| compound | symmetry | case | functional | remark | result |
|---|---|---|---|---|---|
| TiRu | Pm3̄m, no. 221 | bound F–vacancy pair, with the vacancy on the Ru site,, F next to 1 Ru and 4 Ti | r²SCAN | not checked against measurements | interstitial F–vacancy binding energy without zero-point correction (positive = attractive) 3.55 eV; E_bind(F_i–vacancy) incl. ZPE (attraction positive) 3.55 eV |
| bare buckled-dimer Si(100)-p(2×2) + Cl (10.2 nm⁻²) | - | recoil ejection of Si from the surface, kick along the outward normal to the Si atom and not to its ligands, which has 1 Si-Si and 3 Si-Cl bonds to the surface or its ligands and lies 1.03 Å below the highest atom, 1.18 nm² cell at 0 K | r²SCAN molecular dynamics | not checked against measurements; it's so stretched that it may come apart | estimated asymptotic outward kinetic energy of SiCl₃ for an initial recoil energy of 14.39 eV 2.14 eV |
| gas-phase TS for protolytic formation of Rh(CH₂CHCH₂)₂(CH₃S) from Rh(CH₂CHCH₂)₃ and CH₃SH with release of CH₃CHCH₂ | - | singlet path | ωB97X-D3(BJ) | - | r(Rh–C) for the bond being broken 2.26 angstrom; Mayer bond order of the breaking Rh–C bond 0.72; r(H–S) for the bond being broken 1.61 angstrom; Mayer bond order of the breaking H–S bond 0.50; forming Rh–S bond length 2.35 angstrom; forming-bond Rh-S Mayer BO 0.67 |
| unpassivated (101̄0) face of wurtzite ZnO | - | ordered monolayer of the carboxylic acid C12H24O3 (R-COOH → RCOO* + H*, R = 11-hydroxyundecyl, H* on a surface anion) | BEEF-vdW on rev-vdW-DF2 geometries | not checked against measurements; a small difference, which magnifies errors | reaction energy ΔEr per molecule inserted into the monolayer (from 2.98 to 3.98 molecules/nm², negative if downhill) -1.4 eV; reaction energy ΔEr per molecule inserted into the monolayer (from 3.98 to 4.47 molecules/nm², negative if downhill) -3.4 eV |
| Ir(111) with 8.8 O per nm² on its terrace | - | etch step *IrO2 + *O → IrO3(g) (the Ir is an adatom, and takes O from the terrace), 1.02 nm² cell | r²SCAN+rVV10 | not checked against measurements; a higher saddle may lie on the way; its electronic state is in doubt; the open-shell product is less sure | overall energy barrier, desorption included (largest energy rise from any state to any later state) 2.61 eV |
| β-Ga₂O₃ (space group C2/m) doped with 6.3×10²⁰ cm⁻³ V substituting for 1.67% of the Ga | - | periodic array of neutral dopants, site beside 6 O, at the undoped r2SCAN lattice, no spin-orbit coupling | LAK on r²SCAN geometries | not checked against measurements | centre energy of the second-lowest majority-spin V d band in the conduction band relative to Ev 5.84 eV; bottom of the second-lowest majority-spin V d level in the conduction band above the valence band edge 5.57 eV; E_top(second-lowest V d level, majority spin, in CB) − E_VBM 6.21 eV; filling of the second majority-spin V d level counted up from the lowest, in the conduction band 0.0 %; V weight of the second-lowest majority-spin V d level in the CB 48 % |
| interstitial O near the Al₂O₃/GaN(0001) interface | - | 0.2 Å into the amorphous Al2O3 from interface 2, the N face, (000-1), of GaN against Al2O3, bonded to 3 Al at charge 0, bonded to 4 Al at charge -2 | TASK | one site in one model; shallow levels aren't counted; the defect moves or rebonds away from this site; its depth differs with its charge | stable defect charge at EF − EV = 0, with EV that of GaN 0.00 e; most stable defect charge when the Fermi energy is at the bottom of the GaN conduction band -2 e |
| RuSi | Pm3̄m, no. 221 | vacancy-mediated migration of rhodium, on Ru's site, paired with a vacancy of Ru | PBEsol on r²SCAN geometries | the same calculation in r2SCAN missed its lab check; an upper bound; sensitive to the numerical settings | extrinsic diffusion activation energy (fixed vacancy concentration) 3.88 eV |
| monoclinic HfO2 | P21/c | Si on Hf's site next to a vacancy of O, on the O site with 3 Hf neighbours at a mean 2.08 Å, net spin 1 μB at charge +1 and 0 μB at charge 0, in a metastable form at charge +1 | HISS | one charge is never the lowest (negative U) | ΔQ (+1/0) 3.49 amu^½ Å; ΔR_max between charge states +1 and 0 0.36 angstrom |
| uncoated GaN(101̄0) substrate | - | ordered monolayer of the carboxylic acid C13H23F3O2 (R-COOH → RCOO* + H*, R = 12,12,12-trifluorododecyl, H* on a surface anion), 3.04 molecules per nm², 1 per cell | r²SCAN+rVV10 on rev-vdW-DF2 geometries | this kind of calculation missed its lab check; such changes were mostly too negative | change in work function after coating, taken as the vacuum-level step with band bending neglected -0.76 eV |
| clean Al(111) surface | - | C atom (in C5H5; bonded to H and 2 C; one of 4 alike) of the adsorbed product of the step RuCp2 → Ru(C5H5)* + C5H5*, coverage 0.91 per nm² | r²SCAN ΔSCF on r²SCAN+rVV10 geometries | not checked against measurements; the product may have lower forms | C 1s CLS (reference: C bonded to H, 2 C and Ru in RuCp2 gas, adsorbate-free surface WF added) -1.83 eV; initial-state part of the C 1s shift (relative to C bonded to H, 2 C and Ru in gaseous RuCp2, after adding the adsorbate-free surface's work function) 0.35 eV; final-state (screening) part of the C 1s shift (relative to C bonded to H, 2 C and Ru in gaseous RuCp2, after adding the adsorbate-free surface's work function) -2.18 eV |
| zircon-type HfSiO₄ | - | vanadium-for-hafnium substitution, charge -1, spin 1, about Cs symmetry, nucleus: O with 1 Si at 1.62 Å, 1 V at 2.16 Å and 1 Hf at 2.21 Å, 2.16 Å from the atom with the most spin | r²SCAN on HSE06 geometries | in a test radical the isotropic part was over 25% off the all-electron value | isotropic ¹⁷O hyperfine constant A_iso -1.16 MHz; anisotropic ¹⁷O hyperfine coupling constant b (A∥ = a + 2b) 0.61 MHz |